Computed values

La3Pt3As4 (space group I-43d) by PET-MAD-S 1.6 (machine-learned potential) → volume 22 Å³/atom